Crystal & Case & Theory & Remark & Transition-state energy relative to the separated reactants [eV] \\
\hline
a-SiO$_{2}$ slab with 4.1 surface OH per nm² & reaction [C2H3O2]* + Ru(acac)3 → acac* + [C2H3O2]Ru(acac)2 (Ru(acac)3 = tris(acetylacetonato)ruthenium) at a full inhibitor layer of acetic acid (bound by AcOH + OH* → C2H3O2* + H2O; 3.4 per nm²), 1.45 nm² cell & optB88-vdW//r2SCAN+rVV10 & not checked against measurements; from a constrained structure, not a true saddle; one patch of a glass that a learned potential made; the slab has a lower form & 0.71 \\